HSE06 predicts that interstitial C near the interface between nitrided SiO2 and the (11-20) face of 4H-SiC (2.3 Å into the 4H-SiC from interface 2, bonded to 1 C + 1 N + 1 Si at charge +2, bonded to 4 Si at charge -1) (remark: one site in one model; the defect moves or rebonds away from this site; this method missed its lab check; includes rebonding) has an E_vert(+1 → 0) − EV in 4H-SiC of 1.82 eV, a relaxation energy after the vertical transition from charge +1 to 0 of 0.72 eV, an E_vert(0 → +1) − EV in 4H-SiC of 0.28 eV, a relaxation energy after the vertical transition from charge 0 to +1 of 0.82 eV and a ΔQ (+1/0) of 6.6 amu^½ Å.